Computed values

With optB88-vdW, we obtain for cubic strontium titanium trioxide (Pm-3m) a ΔH_f of -3.6 eV/atom. Measurements on it find a formation enthalpy of -1672.4 kJ/mol (298 K).
Calculations on NbW2MoSe8 (P-6m2) (-4.5% biaxial strain in the (0001) plane) with PW91 yield a N(E) within ~0.4 eV of E_F of 0.263 states/eV per atom.
Calculations on CoNi (R-3m) with revTPSS (remark: doubtful: it includes the strain energy of another functional's geometry) yield a total-energy difference E − E_P4/nmm of 3.62 meV per atom.
With rev-vdW-DF2, we obtain for TlSbPF (R3m) a cell parameter a of 3.863 Å, a D_calc of 6.561 g/cm3, a mean nearest-neighbour (NN) spacing of 2.606 Å, a shortest F–neighbor distance in the first coordination shell of 2.579 Å and a maximum first-shell bond length around fluorine of 2.579 Å.